Computed values

AlGa₂P₃ [P1̄], Vac_P× center (next to 3 Ga and 1 P), 24 atoms per supercell, pure elements as reference
functional: PBE
defect formation energy: 2.22 eV

Al₂CS [R3m], Oᵢ× center, 28 atoms per supercell, pure elements as reference
functional: MACE-MPA-0 (machine-learned potential)
defect formation energy: -1.42 eV

WMo3N4 [P-6m2]
functional: revPBE
remark: doubtful: it includes the strain energy of another functional's geometry
enthalpy of formation: -0.22 eV/atom

romarchite (stannous oxide), Sb_Sn center, 1-in-16 replacement
functional: optB88-vdW
remark: doubtful: it includes the strain energy of another functional's geometry
ΔE_sub: 1.28 eV

orthorhombic antimony(III) selenide, 2D sheet, 2L
functional: r²SCAN+D3(BJ)
conduction band minimum below the vacuum level: 4.23 eV
experimental value: Sb2Se3 (Pnma): electron affinity = 4.15 eV

HgCd₃SeTe₃ [R3m]
functional: PET-MAD-S 1.6 (machine-learned potential)
C44: 10.39 GPa

Mo₃Zr₃Si₂ [R32], -2% biaxial strain in the (0001) plane ({111} of the parent cubic lattice)
functional: PBEsol
electronic density of states near the Fermi level (within about 0.4 eV): 0.980 states/eV per atom

Pd5AlI2, sheet
functional: PBEsol
a-axis length: 4.025 Å
z_max − z_min of the atomic positions: 7.138 Å

AlGaIn₂As₄(010) surface [Cm], 8.4 Å thick layer
functional: PBE
ionization potential: 5.04 eV

NbNO(110) surface [I4₁md], 7.0 Å thick layer
functional: PBEsol
ionization potential: 6.36 eV

SnZrSe₄ [P2/m]
functional: PBE+D3(BJ)
average spacing between adjacent layers: 5.961 Å

GaAlO3 [R-3], (0001) surface, 17.7 Å film
functional: PBEsol
ionization potential: 6.65 eV

Ni₅Pd₃ [Pm]
functional: PBEsol
electronic density of states near the Fermi level (within about 0.4 eV): 1.615 states/eV per atom
spin polarization near EF: -64.29 %
maximum site-projected spin moment: 0.791 μB

LiO₄I [I4₁/a]
functional: r²SCAN+D4
electron effective mass m*: 0.51 m₀

diamond-cubic germanium(001) surface [Fd3̄m], 9.9 Å thick hydrogen-passivated film
functional: PBEsol
conduction band minimum below the vacuum level: 3.62 eV

TiO₂ (titania) [P3₂21]
functional: PBEsol
a-axis length: 5.708 Å
length of lattice vector c: 6.270 Å
volumetric mass density: 2.249 g cm⁻³
average nearest-neighbor distance: 1.807 Å
minimum distance between any two atoms: 1.807 Å
experimental value: TiO2 (rutile, P42/mnm): density = 4.26 g/cm³ (specific gravity)